DFT results

delafossite copper indium oxide (R-3m, no. 166), (11-20) facet, 6.7 Å film | hybrid DFT (HSE06) | ionization potential (IP) 5.40 eV
Y2In (P63/mmc, no. 194), (11-20) facet, 5.3 Å film | DFT (PBE) | density of electronic states g(E) within roughly 0.2 eV on either side of the Fermi level 1.632 states/eV per atom
InGa5N6 (P3m1, no. 156), neutral missing nitrogen atom (v_N) (site 2 of 6), 36-atom cell | DFT (PBE) | average outward breathing displacement of the defect's nearest neighbours -0.032 Å | maximum host-atom displacement Δr_max 0.099 Å
BiSc3SeTe5 (Cm, no. 8), 2D form, 1 layer | PBE+D3(BJ) | average nearest-neighbour interatomic distance 2.815 Å | thickness d from the bottommost to the topmost atom 7.571 Å | lattice parameter a 3.929 Å | cell parameter along the b axis 14.54 Å